compound, case, theory, remark, E_ads (negative for stable adsorption) [eV]
HexSH adsorbed on amorphous SiO2 with 4.1 OH per nm², "coverage 0.69 per nm², intact", ωB97M-V//r2SCAN+rVV10, "the same calculation in r2SCAN+rVV10 missed its lab check; one small patch, and a learned potential made the glass; the surface is metastable, as it has a lower form", -1.06